Computed values

PBEsol+SOC run on Ba2LaTaO6 [#148], Sc incorporated on the Ba sublattice (ScBa), 1-in-8 replacement finished: total magnetization of the cell = 0.984 μ_B, maximum local spin moment = 0.370 μ_B, largest orbital moment magnitude on any atom = 0.002 μ_B
WC run on RbMgBO3 [#198], neutral B self-interstitial (B_i), calculated in a cell of 24 atoms finished: total magnetization of the cell = 1 μ_B, maximum local spin moment = 0.072 μ_B
r2SCAN run on M-YTaO4 [#15], Te incorporated on the Ta sublattice (TeTa), 1-in-4 replacement finished: total magnetization of the cell = 1 μ_B, maximum local spin moment = 0.186 μ_B
PBEsol run on FeTi2O5 [#2], F incorporated on the O sublattice (FO) (next to 2 Fe and 2 Ti), 1-in-20 replacement (remark: doubtful: it relaxed to a cell whose proportions differ from the given one's by over 8%) finished: total magnetization of the cell = 0.543 μ_B, maximum local spin moment = 3.342 μ_B
r2SCAN run on Ag2SiS3 [#14], Pt incorporated on the Ag sublattice (PtAg) (4-fold site), 12.5% Pt-doped finished: total magnetization of the cell = 1 μ_B
PBEsol run on ZnIn2SnP4 [#121], Ti incorporated on the In sublattice (TiIn), 1-in-8 replacement finished: total magnetization of the cell = 0.995 μ_B, maximum local spin moment = 0.639 μ_B
r2SCAN run on orthorhombic BeSiN2 [Pna21], Co substituting for Si, 1 in 8 finished: total magnetization of the cell = 5 μ_B, maximum local spin moment = 2.935 μ_B
HSE06 run on K4AuCuAs2 [C2/m], Mg substituting for Au, 1 in 4 (remark: doubtful) finished: total magnetization of the cell = 0.500 μ_B, maximum local spin moment = 0.020 μ_B
PBEsol run on Ag2HgBr4 [#121], Se incorporated on the Br sublattice (SeBr), 1-in-20 replacement finished: total magnetization of the cell = 1 μ_B, maximum local spin moment = 0.276 μ_B
LDA run on zinc-blende ZnS [F-43m], Co substituting for Zn, 1 in 27 finished: total magnetization of the cell = 3 μ_B, maximum local spin moment = 2.296 μ_B
r2SCAN run on alpha-B [R-3m], Be substituting for B (6-fold site), 2.08% Be finished: total magnetization of the cell = 1 μ_B, maximum local spin moment = 0.252 μ_B
r2SCAN run on CdSnGeO5 [#15], neutral vacancy on the Sn sublattice (VSn), calculated in a cell of 32 atoms finished: total magnetization of the cell = 4 μ_B, maximum local spin moment = 0.905 μ_B